DFT results

According to r2SCAN+rVV10, the etch step NF3(g) → F (on 1 Al) + 2 F (each on 2 Al) + N (on 2 Al and 2 Ni) (NF3 breaking its N-F bond) on unpassivated NiAl(110) surface (A = 0.92 nm² per surface cell) has a F-N distance at the transition state (a bond that the reaction breaks) of 1.56 Å and a lower bound on the transition state's imaginary frequency of 303 cm-1.